DFT-r2SCAN predicts that a dilute Au solute in B2 TiRu (Pm-3m) has a heat of solution of gold on the ruthenium sublattice of 0.13 eV, a Ru-site substitutional solution enthalpy of Au at solute saturation of 1.00 eV, a change in supercell volume on replacing one ruthenium atom with gold of 4.2 Å3 and a solute–vacancy binding energy of Au substituting for Ru of 0.38 eV.